When zinc-blende GaN [F-43m] (at 4 GPa) is calculated with DFT-PBEsol, the calculated smallest direct gap is 1.658 eV. Experimentally, GaN (zincblende, F-43m) at ambient pressure has a band gap of 3.3 eV (0 K, direct). We ran DFT-PBE on Ge1 O8 Pb2 Si1 [No. 6] (on the lattice of Sn2SiGeO8) and found that its calculated smallest direct gap is 0.591 eV. We ran r2SCAN+rVV10 on Br1 P1 Sn1 [No. 156] (at 2 GPa) and found that its calculated smallest direct gap is 1.395 eV. When TiSi2O6 [C222] (+3% biaxial strain in the (001) plane, other dimensions held) is calculated with PW91, the calculated smallest direct gap is 3.777 eV.